Calculated properties

intermetallic YScAu₂Ga₂ (P3̄m1) was studied in PET-OMAD-S (machine-learned potential), where its C44 equals 41.13 GPa, its Poisson's ratio (Voigt–Reuss–Hill average) equals 0.288, its polycrystalline longitudinal sound velocity equals 4.105 km/s, its speed of sound (shear waves, polycrystal) equals 2.242 km/s and its elastic Debye temperature θ_D equals 278.8 K.